DFT results

[r2SCAN] ordered Ga0.125Al0.875N [Cm], aluminum-site arsenic (As(Al)), ordered alloy, Wyckoff position 2a, coordinated by 4 N at an average distance of 1.90 Å: d_NN(As–N) at q = 0 = 1.93 Å, displacement of As from the lattice site in charge state 0 = 0.04 Å, d_NN(As–N) at q = -1 = 1.96 Å, displacement of As from the lattice site in charge state -1 = 0.38 Å, d_NN(As–N) at q = -2 = 2.01 Å, displacement of As from the lattice site in charge state -2 = 0.55 Å